Simulation summary

We ran r2SCAN+rVV10 on the reaction Ga(CH3)3(g) → Ga(CH3)2* + CH3* (dissociative adsorption; Ga(CH3)2 goes to the N atom and CH3 to the Ga atom) at two bonded surface atoms (bare Ga and bare N) on clean GaAs(110) surface (cell cross-section 1.35 nm² parallel to the surface) (remark: not checked against measurements) and found that its reaction energy relative to the separated reactants is -1.85 eV.